DFT results

With r2SCAN with spin-orbit coupling, we obtain for Cu3VSe2S2 [Cmm2, #35] a spin splitting at the valence edge in r2SCAN of 0.000 meV, a linear coefficient of the valence edge's spin splitting in r2SCAN of 0.11 eV Å, a share of Rashba's pattern in the valence edge's spins in r2SCAN of 66 %, a share of the valence edge's spins on one axis in r2SCAN of 97 % and an overall share of the valence edge's spins on one axis in r2SCAN of 87 %.
With r2SCAN with spin-orbit coupling, we obtain for In2C4As2N2H16Se7 [C2/c] a spin splitting at the valence edge in r2SCAN of 0.000 meV, a linear coefficient of the valence edge's spin splitting in r2SCAN of 0.00 eV Å, a share of Rashba's pattern in the valence edge's spins in r2SCAN of 0.00 %, a spin splitting at the conduction edge in r2SCAN of 0.000 meV and a linear coefficient of the conduction edge's spin splitting in r2SCAN of 0.00 eV Å.
Calculations on Ba2YGaTe5 [Cmc21, #36] with r2SCAN with spin-orbit coupling yield a spin splitting at the valence edge in r2SCAN of 3 meV, a linear coefficient of the valence edge's spin splitting in r2SCAN of 0.17 eV Å, a share of Rashba's pattern in the valence edge's spins in r2SCAN of 100 %, a share of the valence edge's spins on one axis in r2SCAN of 54 % and an overall share of the valence edge's spins on one axis in r2SCAN of 54 %.
Calculations on Al2TeSe2 [I41md] with r2SCAN with spin-orbit coupling yield a spin splitting at the valence edge in r2SCAN of 0.000 meV, a linear coefficient of the valence edge's spin splitting in r2SCAN of 0.03 eV Å, a share of Rashba's pattern in the valence edge's spins in r2SCAN of 0.00 %, a spin splitting at the conduction edge in r2SCAN of 0.000 meV and a linear coefficient of the conduction edge's spin splitting in r2SCAN of 0.11 eV Å.